{"formula": "interstitial H near the SiO₂/GaN(11̄00) interface", "case": "0.1 Å inside a-SiO₂ from interface 1, N coordination number 1 (q = +1) and 1 (q = -1)", "xc": "r2SCAN meta-GGA", "remark": "one site in one model; the H stays a proton, with its electrons on the stack's own atoms; its depth differs with its charge; the same calculation in HSE06 missed its lab check", "U_eff = E(q+1) + E(q−1) − 2E(q) at q = 0 [eV]": 0.09}
{"formula": "V_O near the interface of nitrided SiO₂ on Si(001)", "case": "layer: amorphous SiO₂, distance from interface 1: 4.0 Å, bonded atoms: 2 Si", "xc": "HISS", "remark": "one site in one model; the same calculation in HSE06 missed its lab check", "U_eff = E(q+1) + E(q−1) − 2E(q) at q = +1 [eV]": -1.91}
{"formula": "O_i defect in amorphous In-Ga-Zn oxide, cation ratio In:Ga:Zn = 10:1:1", "case": "site hosting a peroxo group at defect charge 0, one O having In neighbors at 2.23 and 2.25 Å, its partner Zn at 1.97 Å and In at 2.26 and 2.41 Å", "xc": "r2SCAN meta-GGA", "remark": "a learned potential made the glass; not checked against measurements, and a related check on crystals missed; a single hole may be bound too weakly; one site in one model", "effective two-electron correlation energy (U_eff) [eV]": -0.18}
{"formula": "Si on C's site near the interface of nitrided SiO2 on the polar faces of 4H-SiC", "case": "3.1 Å into the 4H-SiC from interface 2, the C face, (000-1), of 4H-SiC against nitrided SiO2, at a site bonded to 4 Si", "xc": "r2SCAN meta-GGA", "remark": "one site in one model; includes a wider rearrangement of the stack; not converged with the cell's size; a broken-symmetry spin state; the same calculation in HSE06 missed its lab check", "U_eff = E(q+1) + E(q−1) − 2E(q) at q = +3 [eV]": -0.10, "U_eff = E(q+1) + E(q−1) − 2E(q) at q = +2 [eV]": 0.09}